First-principles data

Within PBEsol, the (100) surface of HfO2 in P42/nmc (10.8 Å film) is found to have an electron affinity (EA) of 2.14 eV. As measured, HfO2 (phase not stated) has an electron affinity of 2.5 eV. Within PBE, the (010) surface of AuAlS3 in Cc (5.6 Å film) is found to have an electron affinity (EA) of 5.06 eV. Within r²SCAN, a free-standing 2D crystal of CuI in P3m1, No. 156 (thickness 1 layer) is found to have an electron affinity (EA) of 2.42 eV. Measurements on CuI (F-43m) find an electron affinity of 3 eV. Within LDA, the (010) facet of RbAgHfTe3 in P2_1/m, No. 11 (4.2-Å-thick slab) is found to have an electron affinity (EA) of 3.98 eV. The (001) surface of tetragonal BaO2 in I4/mmm (13.5 Å film) was studied in LAK, where its electron affinity (EA) equals 1.77 eV. A sheet of Al2SeS in P63mc (2 layers) was studied in optB88-vdW (remark: doubtful), where its electron affinity (EA) equals 4.46 eV. The (11-20) facet of ordered ZnSe0.5Te0.5 in R3m, No. 160 (8.3-Å-thick slab) was studied in HSE06, where its electron affinity (EA) equals 3.29 eV. Within HSE06@PBE, the (11-20) facet of ordered CdS0.5Se0.5 in R3m, No. 160 (6.4-Å-thick slab) is found to have an electron affinity (EA) of 4.01 eV. A free-standing 2D crystal of BN in P-6m2, No. 187 (4-layer slab) was studied in HSE06@PBE (remark: doubtful), where its electron affinity (EA) equals 1.04 eV. Experimentally, BN (cubic, F-43m) has an electron affinity of -0.3 eV. Within r²SCAN, the (11-20) facet of ordered CdS0.75Se0.25 in P3m1, No. 156 (10.6-Å-thick slab) is found to have an electron affinity (EA) of 4.24 eV. The (11-20) facet of CdAs2O6 in P-31m, No. 162 (9.8-Å-thick slab) was studied in AM05, where its electron affinity (EA) equals 6.01 eV. Within PBE+D3, the (111) facet of cuprite Cu2O (9.8-Å-thick slab) is found to have an electron affinity (EA) of 4.19 eV. Experiment gives Cu2O (cuprite, Pn-3m) an electron affinity of 3.3 eV (approximate).